Formula, Space group, System, Method, Result
Ta5NbN3 (tantalum niobium nitride), Cm, under biaxial strain of -1% in the (001) plane, LDA, volume per atom 12.7 Å^3/atom
AuInCl4 (gold indium chloride), C2/m, external pressure of 2 GPa, PBE+D3(BJ), electron effective mass m* 0.38 mₑ